Computed values

AgRhMo2O8 (P-3m1) was studied in r²SCAN, where its formation energy relative to the convex hull equals 49 meV/atom, its E_coh equals 5.09 eV per atom and its mass density equals 4.93 g/cm³.

ordered SrMg0.5Zn1.5In2 (P-4m2) was studied in r²SCAN, where its DOS at the Fermi level equals 0.40 per eV per atom.

Within r2SCAN+rVV10, SrRuP (P4/nmm) (remark: metallic, and in good metals electrons carry most of the heat) is found to have a charge-carrier thermal conductivity LσT at 300 K calculated with r²SCAN of 22 W m-1 K-1, a bulk modulus divided by modulus of rigidity of 1.44, a longitudinal wave speed cL of 4.25 km/s, a vt of 2.55 km/s, an average sound velocity of 2.82 km/s, a Debye temperature θD of 291 K and a lower limit of lattice thermal conductivity of 0.62 W m-1 K-1.

Within r2SCAN+U, Bi2ZnCrO6 (P1) is found to have a G of 35.1 GPa, a Young's modulus of 92.1 GPa, a Poisson's ratio σ of 0.31, a mass density of 8.23 g/cm³, a bulk modulus of 62.5 GPa and a universal anisotropic index of 3.6.

VAsO2 (C2/m) was studied in r2SCAN+U, where its plasma frequency ωp equals 5.78 eV, its Fermi velocity vF (rms) equals 8.11 ×10⁵ m/s, its interconnect figure of merit ρλ equals 15.5 ×10⁻¹⁶ Ω m², its minimum plasma frequency equals 0.96 eV, its maximum plasma frequency equals 7.27 eV and its product of resistivity and electron mean free path along the most favourable axis equals 10.0 ×10⁻¹⁶ Ω m².

In(HF2)F2 (C2/c) was studied in r2SCAN+rVV10, where its minimum H–F interatomic distance equals 1.14 Å and its minimum In–F interatomic distance equals 2.07 Å.

Within r²SCAN, MgHfFe4 (F-43m) is found to have a position of the reflectivity dip of 440 nm and a reflectivity at the dip of 45 %.

Ba6NiPd2Au (R3) was studied in r²SCAN, where its computed Eg^SOC equals 0.00 eV.